Simulation summary

Sn3GeO8 (space group Cmmm, #65), Ga atom occupying a Sn lattice site (site 2 of 2), 1/6 substitution | PBEsol | substitution energy E_sub: 1.47 eV
Pd3Zn (space group P63/mmc) | PBEsol (remark: doubtful: it includes the strain energy of another functional's geometry) | ΔH_f: -0.29 eV per atom